[PBEsol] NbSn2 [Fddd]: elastic Debye temperature = 300.3 K
[PBEsol] Cs4HClBr2 [P2/m]: elastic Debye temperature = 123.3 K
[PBEsol] orthorhombic vanadium(II) selenide (VSe) [No. 63]: elastic Debye temperature = 366.8 K
[PBEsol] YZn4Ga [Cmmm]: elastic Debye temperature = 345.9 K
[optB88-vdW] rhombohedral KIrSe2 [No. 166]: elastic Debye temperature = 253.0 K
[bond-order (force field)] Cd2SeTe [P-4m2]: elastic Debye temperature = 190.8 K
[r²SCAN] Hf2ZrPd4Ge2Si2 [Immm]: elastic Debye temperature = 386.9 K
[r²SCAN] orthorhombic BaPb2Te2Se [No. 71]: elastic Debye temperature = 160.6 K
[r²SCAN] MgZnLa2Al2 [Immm]: elastic Debye temperature = 253.5 K
[PBEsol] tetragonal AgGaGeSe4 [No. 82]: elastic Debye temperature = 217.1 K
[PBEsol] tetragonal RhPt5Ni4 [No. 123]: elastic Debye temperature = 354.7 K
[LDA] tetragonal BaPbCl4 [No. 123]: elastic Debye temperature = 187.5 K
[PBEsol] monoclinic LaRuSnSi [No. 11], on the lattice of LaRuGeSi: elastic Debye temperature = 352.0 K
[PET-MAD-S 1.6 (machine-learned potential)] monoclinic In2Ga3P4Sb [No. 8]: elastic Debye temperature = 323.1 K
[r²SCAN] orthorhombic NbV2Ge2Si4 [No. 42]: elastic Debye temperature = 631.7 K
[HSE06] triclinic Cu2Mo2O7 [No. 2]: elastic Debye temperature = 266.4 K
[r²SCAN] monoclinic Ba2AlGeP [No. 11], on the lattice of Ba2AlSnP: elastic Debye temperature = 180.1 K
[HSE06] triclinic RbPH [No. 1], on the lattice of CsPH: elastic Debye temperature = 145.6 K
[HSE06] triclinic CsHg [No. 2]: elastic Debye temperature = 59.04 K
[r²SCAN] tetragonal CdCrRh4Ga2 [No. 123]: elastic Debye temperature = 376.7 K
[rev-vdW-DF2] cubic FeGa [No. 221]: elastic Debye temperature = 452.0 K
[r²SCAN] tetragonal MgY2 [No. 139], on the lattice of MgLa2: elastic Debye temperature = 245.7 K
[PBEsol] Cs2MgSnS4 [I-42m]: elastic Debye temperature = 195.0 K
[LDA] KVSe2 [P63/mmc]: elastic Debye temperature = 356.6 K
[EAM (force field)] Ag5Al4 [I4/mmm]: elastic Debye temperature = 267.5 K
[r²SCAN] orthorhombic Ca2MgRh2 [No. 71]: elastic Debye temperature = 298.9 K
[WC] rhombohedral Rb5AgAs2 [No. 166]: elastic Debye temperature = 139.2 K
[PBEsol] orthorhombic TaV2Cr4Mo [No. 47]: elastic Debye temperature = 429.9 K
[r²SCAN] monoclinic Ag4Bi [No. 12]: elastic Debye temperature = 149.3 K
[HSE06] Cd3AsCl3 [Pm]: elastic Debye temperature = 143.8 K
[PBEsol] Cs2FeSe2 [Ibam]: elastic Debye temperature = 128.7 K
[r²SCAN] orthorhombic Ba2PtCuAl4 [No. 38]: elastic Debye temperature = 273.9 K